Simulation summary

## third transition state in the aqueous cleavage of the Ge-Ge bond of Ge(OGeH3)(GeH3)2-GeH3 (a cluster model of germanium under its native oxide) by water, 3 further explicit waters, in pure water, associative path; at this point: H transfer
ωB97M-V/SMD//B3LYP-D4 results
intrinsic atomic orbital charge on the central Ge: 0.90 e
intrinsic atomic orbital charge on the leaving Ge: -0.18 e